DFT results

When Cu₂PtNi (space group Pmmm) (using the Ru₂PtNi cell parameters) is calculated with DFT-LDA, the average Fermi velocity is 2.517 10⁵ m/s and the maximum atom-resolved spin moment is 0.001 μB.

We ran vdW-DF-C09 on LuLaC₂ (space group R3̄m) (remark: doubtful) and found that its average Fermi velocity is 2.951 10⁵ m/s.

When Hf2RuRh (space group Fm-3m) is calculated with DFT (PBEsol) (remark: doubtful), the average Fermi velocity is 4.266 10⁵ m/s.

We ran MS0 on CaZrCu₂ (space group P4/mmm) (remark: doubtful) and found that its average Fermi velocity is 3.127 10⁵ m/s.

When SrMg₂Lu (space group P4/mmm) is calculated with DFT (r2SCAN) (remark: doubtful), the average Fermi velocity is 3.483 10⁵ m/s.

We ran DFT (PBEsol) on AuCd (space group R-3m) (remark: doubtful) and found that its average Fermi velocity is 11.82 10⁵ m/s.

When TiRhPtAu (space group Pmmm) is calculated with r²SCAN+SOC, the average Fermi velocity is 2.673 10⁵ m/s.

When Sc2AuIn (space group P4/mmm) is calculated with TASK (remark: doubtful), the average Fermi velocity is 4.780 10⁵ m/s.

When ZrSn (space group P4/mmm) is calculated with DFT (r2SCAN) (remark: doubtful), the average Fermi velocity is 4.955 10⁵ m/s.

We ran hybrid DFT (HSE06) on MgWPt₂ (space group P4/mmm) (remark: doubtful) and found that its average Fermi velocity is 6.446 10⁵ m/s.

When BaPtCuZn (space group R3m) is calculated with DFT (PBEsol) (remark: doubtful), the average Fermi velocity is 4.670 10⁵ m/s.

When MoGeO₂ (space group C2/m) (ε_biax = -1% in the (010) plane) is calculated with DFT-LDA, the average Fermi velocity is 6.170 10⁵ m/s and the ⟨σ∥⟩ (tension positive) is -3.292 GPa.